zircon-type ZrSiO₄, interstitial Ag (Agᵢ) by HSE06 => distance from the Ag atom to its nearest neighbour, O (charge +3) 1.92 Å, distance from the Ag atom to its nearest neighbour, O (charge +2) 2.01 Å, distance from the Ag atom to its nearest neighbour, O (charge +1) 2.13 Å, distance from the Ag atom to its nearest neighbour, O (charge -1) 2.24 Å
tetragonal lead titanate (space group P4mm, No. 99), Ag substituting for Ti (AgTi) by HSE06 (remark: this charge state isn't settled) => distance from the Ag atom to its nearest neighbour, O (charge -2) 2.13 Å, displacement of the Ag atom from the lattice site (charge -2) 0.03 Å, distance from the Ag atom to its nearest neighbour, O (charge -3) 2.16 Å, displacement of the Ag atom from the lattice site (charge -3) 0.34 Å
cubic SrTiO3 (space group Pm-3m), Ag on Ti's site by HSE06 => distance from the Ag atom to its nearest neighbour, O (charge -3) 2.18 Å, displacement of the Ag atom from the lattice site (charge -3) 0.10 Å